Computed values

Formula, Symmetry, Functional, Surface energy per unit area [J m⁻²]
tetragonal AgCd₂InS₄(101) slab, I4̄2m, r2SCAN+rVV10, 0.6
tetragonal Ag₂HgGeSe₄(100) slab, I4̄, DFT (r2SCAN), 0.3